Simulation summary

Within HSE06 hybrid DFT, Nb on Hf's site next to interstitial N in monoclinic HfO2 in P21/c (charge +1, spin 1/2, about C1 symmetry, nucleus: Nb with 7 O at 1.98 to 2.29 Å and 1 N at 2.09 Å, part of the defect, 2.09 Å from the atom with the most spin) (remark: not checked against measurements; this charge is never the stable one; the sign means little, as η is near 1) is found to have an eQV_zz/h of the ⁹³Nb nucleus of 67.8 MHz and a η_EFG of 1.